DFT results

DFT-PBEsol predicts that Lu2In2GaN5 (space group No. 166) has an elastic constant C13 of 98.52 GPa, an elastic constant C33 of 348.6 GPa, an elastic constant C44 of 76.75 GPa, a Poisson's ratio (Hill average) of 0.309, a longitudinal speed of sound in a polycrystal of 5.490 km/s and a transverse speed of sound in a polycrystal of 2.885 km/s.
DFT-PBEsol gives Ru2CuZn (space group No. 99) an elastic constant C13 of 173.0 GPa, an elastic constant C33 of 241.6 GPa, an elastic constant C44 of 139.9 GPa, a Drude plasma energy (mean over directions) of 4.824 eV, a Drude plasma energy (in the basal plane) of 5.485 eV and a Drude plasma energy (along c) of 3.108 eV.
DFT-PBEsol gives InAlO3 (space group No. 161) an elastic constant C13 of 92.54 GPa, an elastic constant C33 of 250.6 GPa, an elastic constant C44 of 93.67 GPa, a Poisson's ratio (Hill average) of 0.263, a longitudinal speed of sound in a polycrystal of 7.166 km/s and a transverse speed of sound in a polycrystal of 4.062 km/s.
DFT-PBEsol gives TaMo2CrO6 (space group No. 146) (remark: doubtful) an elastic constant C13 of 199.8 GPa, an elastic constant C33 of 516.7 GPa, an elastic constant C44 of 180.1 GPa, a largest spin moment on one atom of 1.264 μB, a Poisson's ratio (Hill average) of 0.333 and a longitudinal speed of sound in a polycrystal of 6.404 km/s.
HISS gives TaNi (space group No. 129) an elastic constant C13 of 179.7 GPa, an elastic constant C33 of 374.4 GPa, an elastic constant C44 of 120.4 GPa, a Poisson's ratio (Hill average) of 0.307, a longitudinal speed of sound in a polycrystal of 5.231 km/s and a transverse speed of sound in a polycrystal of 2.760 km/s.
DFT-PBEsol gives YAgS2 (space group No. 113) an elastic constant C13 of 51.13 GPa, an elastic constant C33 of 95.20 GPa, an elastic constant C44 of 32.36 GPa, a Poisson's ratio (Hill average) of 0.299, a longitudinal speed of sound in a polycrystal of 4.715 km/s and a transverse speed of sound in a polycrystal of 2.525 km/s.
DFT-PBEsol predicts that Al4SiGe3O14 (space group R-3m) has an elastic constant C13 of 196.4 GPa, an elastic constant C33 of 430.3 GPa, an elastic constant C44 of 133.5 GPa, a Poisson's ratio (Hill average) of 0.371, a longitudinal speed of sound in a polycrystal of 8.144 km/s and a transverse speed of sound in a polycrystal of 3.689 km/s.
GAM gives MgCd2ZnTe4 (space group No. 160) an elastic constant C13 of 17.92 GPa, an elastic constant C33 of 57.84 GPa, an elastic constant C44 of 12.34 GPa, a Poisson's ratio (Hill average) of 0.300, a longitudinal speed of sound in a polycrystal of 3.211 km/s and a transverse speed of sound in a polycrystal of 1.715 km/s.
DFT-PBEsol predicts that TaRuRh2 (space group No. 123) has an elastic constant C13 of 215.8 GPa, an elastic constant C33 of 463.9 GPa, an elastic constant C44 of 211.8 GPa, a Poisson's ratio (Hill average) of 0.267, a longitudinal speed of sound in a polycrystal of 6.031 km/s and a transverse speed of sound in a polycrystal of 3.402 km/s.
DFT-PBEsol gives Nb2AlMo (space group No. 123) an elastic constant C13 of 151.4 GPa, an elastic constant C33 of 230.9 GPa, an elastic constant C44 of 82.94 GPa, a Drude plasma energy (mean over directions) of 4.332 eV, a Drude plasma energy (in the basal plane) of 4.616 eV and a Drude plasma energy (along c) of 3.697 eV.
rVV10 gives Ca2TeI2 (space group No. 166) an elastic constant C13 of 12.68 GPa, an elastic constant C33 of 30.27 GPa, an elastic constant C44 of 9.51 GPa and a Poisson's ratio (Hill average) of 0.270.
DFT-PBEsol gives ZrHfZn (space group No. 107) an elastic constant C13 of 98.62 GPa, an elastic constant C33 of 134.0 GPa, an elastic constant C44 of 85.34 GPa, a Poisson's ratio (Hill average) of 0.312, a longitudinal speed of sound in a polycrystal of 4.296 km/s and a transverse speed of sound in a polycrystal of 2.243 km/s.
hybrid DFT (HSE06) gives NiAuAgIn (space group No. 119) an elastic constant C13 of 119.0 GPa, an elastic constant C33 of 147.8 GPa, an elastic constant C44 of 50.15 GPa, a Poisson's ratio (Hill average) of 0.406, a longitudinal speed of sound in a polycrystal of 3.595 km/s and a transverse speed of sound in a polycrystal of 1.427 km/s.
rVV10 predicts that MoV2S4Se2 (space group No. 164) has an elastic constant C13 of 21.53 GPa, an elastic constant C33 of 49.32 GPa, an elastic constant C44 of 13.88 GPa, a largest spin moment on one atom of 0.681 μB and a Poisson's ratio (Hill average) of 0.232.
DFT (r2SCAN) gives InSiP (space group R3m) an elastic constant C13 of 35.79 GPa, an elastic constant C33 of 167.8 GPa, an elastic constant C44 of 35.73 GPa, a Poisson's ratio (Hill average) of 0.257, a Vickers hardness (empirical estimate) of 6.491 GPa and a longitudinal speed of sound in a polycrystal of 5.691 km/s.
DFT-PBEsol gives Cd4MgTe5 (space group No. 119) an elastic constant C13 of 34.59 GPa, an elastic constant C33 of 50.42 GPa, an elastic constant C44 of 18.81 GPa, a Poisson's ratio (Hill average) of 0.348, a longitudinal speed of sound in a polycrystal of 3.275 km/s and a transverse speed of sound in a polycrystal of 1.580 km/s.
DFT (r2SCAN) gives LaIrCuZn (space group No. 160) an elastic constant C13 of 63.18 GPa, an elastic constant C33 of 126.7 GPa, an elastic constant C44 of 22.73 GPa, a Poisson's ratio (Hill average) of 0.347, a longitudinal speed of sound in a polycrystal of 3.711 km/s and a transverse speed of sound in a polycrystal of 1.797 km/s.
HSE12s predicts that Y2ZnAl (space group No. 123) has an elastic constant C13 of 47.64 GPa, an elastic constant C33 of 100.3 GPa, an elastic constant C44 of 66.08 GPa, a Poisson's ratio (Hill average) of 0.214, a longitudinal speed of sound in a polycrystal of 5.068 km/s and a transverse speed of sound in a polycrystal of 3.058 km/s.
DFT-PBEsol predicts that Al4NP3 (space group No. 160) has an elastic constant C13 of 56.94 GPa, an elastic constant C33 of 212.6 GPa, an elastic constant C44 of 40.57 GPa, a Poisson's ratio (Hill average) of 0.303, a Vickers hardness (empirical estimate) of 6.663 GPa and a longitudinal speed of sound in a polycrystal of 7.894 km/s.
DFT-PBEsol predicts that K2Be2PAs (space group No. 187) has an elastic constant C13 of 9.05 GPa, an elastic constant C33 of 71.46 GPa, an elastic constant C44 of 20.95 GPa, a Poisson's ratio (Hill average) of 0.196, a longitudinal speed of sound in a polycrystal of 5.878 km/s and a transverse speed of sound in a polycrystal of 3.613 km/s.
r2SCAN+rVV10 gives Ag2CuZn (space group No. 99) an elastic constant C13 of 118.2 GPa, an elastic constant C33 of 131.5 GPa, an elastic constant C44 of 68.85 GPa, a Poisson's ratio (Hill average) of 0.375, a longitudinal speed of sound in a polycrystal of 4.158 km/s and a transverse speed of sound in a polycrystal of 1.858 km/s.
DFT-PBEsol predicts that ZrAl2Si (space group No. 139) has an elastic constant C13 of 46.81 GPa, an elastic constant C33 of 216.8 GPa, an elastic constant C44 of 71.91 GPa, a Poisson's ratio (Hill average) of 0.222, a longitudinal speed of sound in a polycrystal of 7.191 km/s and a transverse speed of sound in a polycrystal of 4.300 km/s.
DFT-PBEsol gives RbKZn2Sb2 (space group P-3m1) an elastic constant C13 of 7.90 GPa, an elastic constant C33 of 31.59 GPa, an elastic constant C44 of 12.05 GPa, a Poisson's ratio (Hill average) of 0.218, a longitudinal speed of sound in a polycrystal of 3.494 km/s and a transverse speed of sound in a polycrystal of 2.099 km/s.
DFT-PBEsol gives Mg3Cd3Se5Te (space group No. 156) an elastic constant C13 of 34.00 GPa, an elastic constant C33 of 71.09 GPa, an elastic constant C44 of 12.66 GPa, a Poisson's ratio (Hill average) of 0.362, a longitudinal speed of sound in a polycrystal of 3.792 km/s and a transverse speed of sound in a polycrystal of 1.762 km/s.
DFT-PBEsol predicts that Sc2SbSe (space group P-6m2) has an elastic constant C13 of 61.40 GPa, an elastic constant C33 of 146.9 GPa, an elastic constant C44 of 67.61 GPa, a Drude plasma energy (mean over directions) of 3.221 eV, a Drude plasma energy (in the basal plane) of 3.353 eV and a Drude plasma energy (along c) of 2.937 eV.
DFT-PBEsol predicts that BaPdGe2 (space group No. 166) has an elastic constant C13 of 41.38 GPa, an elastic constant C33 of 87.93 GPa, an elastic constant C44 of 39.16 GPa, a Drude plasma energy (mean over directions) of 4.047 eV, a Drude plasma energy (in the basal plane) of 4.488 eV and a Drude plasma energy (along c) of 2.974 eV.
DFT-PBEsol gives K2H2S (space group No. 139) an elastic constant C13 of 10.50 GPa, an elastic constant C33 of 36.58 GPa, an elastic constant C44 of 4.88 GPa, a Poisson's ratio (Hill average) of 0.310, a longitudinal speed of sound in a polycrystal of 4.206 km/s and a transverse speed of sound in a polycrystal of 2.207 km/s.
DFT-PBEsol predicts that Hf2MoPd (space group P4/mmm) has an elastic constant C13 of 116.9 GPa, an elastic constant C33 of 258.1 GPa, an elastic constant C44 of 61.69 GPa, a Drude plasma energy (mean over directions) of 4.691 eV, a Drude plasma energy (in the basal plane) of 4.923 eV and a Drude plasma energy (along c) of 4.189 eV.
DFT (r2SCAN) predicts that BaEu3Zn2 (space group No. 99) has an elastic constant C13 of 10.80 GPa, an elastic constant C33 of 25.24 GPa, an elastic constant C44 of 14.47 GPa, a largest spin moment on one atom of 7.074 μB, a Poisson's ratio (Hill average) of 0.202 and a longitudinal speed of sound in a polycrystal of 2.509 km/s.
hybrid DFT (HSE06) predicts that MgPt2Ga (space group I4/mmm) has an elastic constant C13 of 126.4 GPa, an elastic constant C33 of 238.2 GPa, an elastic constant C44 of 78.44 GPa, a Poisson's ratio (Hill average) of 0.323, a longitudinal speed of sound in a polycrystal of 4.391 km/s and a transverse speed of sound in a polycrystal of 2.244 km/s.
GFN1-xTB (tight binding) gives TiSi4C5 (space group No. 119) an elastic constant C13 of 135.0 GPa, an elastic constant C33 of 269.5 GPa, an elastic constant C44 of 93.34 GPa, a Poisson's ratio (Hill average) of 0.289, a longitudinal speed of sound in a polycrystal of 9.818 km/s and a transverse speed of sound in a polycrystal of 5.349 km/s.
DFT-PBEsol gives La2Rh (space group R-3m) (remark: doubtful: it relaxed to a cell whose proportions differ from the given one's by over 8%) an elastic constant C13 of 23.51 GPa, an elastic constant C33 of 21.21 GPa, an elastic constant C44 of 22.31 GPa, a Poisson's ratio (Hill average) of 0.298, a longitudinal speed of sound in a polycrystal of 2.531 km/s and a transverse speed of sound in a polycrystal of 1.357 km/s.